Simulation summary

ferroelectric LiNbO3 [R3c], Rh on Nb's site
functional: DD-RSH-CAM
remark: this charge state isn't settled
shortest Rh–O bond length, q = +4: 1.77 Å
off-center displacement of Rh (charge state +4): 0.62 Å